With CCSD(T)//ωB97X-D3(BJ), we obtain for the vapor-phase ligand metathesis of SiHCl3 with Al(C2H5)3 giving SiCl3CH2CH3 and AlH(C2H5)2 (remark: not checked against measurements) a reaction enthalpy at 298 K of -27.1 kJ/mol.
Calculations on the gas-phase reaction Al(C2H5)F2 → Al(CH2)F2 + CH3 with r²SCAN+rVV10//PBE0-D3(BJ) (remark: not checked against measurements) yield a reaction enthalpy at 298 K of 316.6 kJ/mol.
With CCSD(T)//PBE0-D3(BJ), we obtain for the gas-phase reaction RuCl3 → RuCl2 + Cl (remark: not checked against measurements; the program warned about an electronic state; spin-orbit coupling is treated only roughly) a reaction enthalpy at 298 K of 209.8 kJ/mol.
Calculations on the gas-phase reaction Co(acac)3 + H2O → Co(OH)(acac)2 + Hacac (acac: acetylacetonato) with ωB97M-V//PBE0-D3(BJ) (remark: not checked against measurements; a ground state's spin is unsure) yield a reaction enthalpy at 298 K of 132.7 kJ/mol, a Gibbs energy of reaction at 298 K and 1 bar of 105 kJ/mol, a Gibbs energy of reaction at 500 K and 1 bar of 84 kJ/mol and a Gibbs energy of reaction at 700 K and 1 bar of 64 kJ/mol.
Calculations on the gas-phase oxidative addition IrCp(CO) + SiH2Cl2 → Ir(SiH2Cl)CpCl(CO) with PW6B95-D3(BJ)//ωB97X-D3(BJ) (remark: the same calculation in ωB97M-V missed its lab check on transition metals' reaction enthalpies; strong spin-orbit coupling is left out) yield a reaction enthalpy at 298 K of -212.6 kJ/mol.
Calculations on the gas-phase reaction Ru(Me-amd)2(CO)2 + H2 → RuH(Me-amd)(CO)2 + HMe-amd (Me-amd: N,N'-dimethylacetamidinato) with ωB97M(2)//PBE0-D3(BJ) (remark: not checked against measurements) yield a reaction enthalpy at 298 K of 68.3 kJ/mol.
Calculations on the gas-phase reaction Mo((CH3)3CN)2Cl2 → Mo((CH3)3CN)(NH)Cl2 + CH3C(CH2)CH3 with r²SCAN+rVV10//PBE0-D3(BJ) (remark: not checked against measurements) yield a reaction enthalpy at 298 K of 106.2 kJ/mol.
Calculations on the gas-phase reaction SiH3N(C(CH3)(NCH(CH3)2))(CH(CH3)2) → CH3CH(CH3)NC(CH3)NC(CH3)CH3 + SiH4 with RPBE//PBE0-D3(BJ) (remark: not checked against measurements) yield a reaction enthalpy at 298 K of 76.7 kJ/mol.
With PBE0-D3(BJ), we obtain for the gas-phase reaction Hf(iPr)(NMe2)3 → HfH(NMe2)3 + propene (remark: not checked against measurements) a reaction enthalpy at 298 K of 108.7 kJ/mol and a reaction entropy at 298 K and 1 bar of 166 J/(mol K).
With rev-vdW-DF2//PBE0-D3(BJ), we obtain for the gas-phase reaction Al(hfac)Cl2 → Al(CF3C(O)CHCO)Cl2 + CF3 (hfac: hexafluoroacetylacetonate) (remark: not checked against measurements) a reaction enthalpy at 298 K of 375.8 kJ/mol.
Calculations on the protonolysis reaction SiH2I2(g) + CH3OH(g) → SiHI2OCH3(g) + H2(g) with PW6B95-D3(BJ)//ωB97X-D3(BJ) yield a reaction enthalpy at 298 K of -101.0 kJ/mol.
With PW6B95-D3(BJ)//ωB97X-D3(BJ), we obtain for the gas-phase protolysis ZnCl2 + N2H4 → Zn(NH2NH)Cl + HCl a reaction enthalpy at 298 K of 113.4 kJ/mol.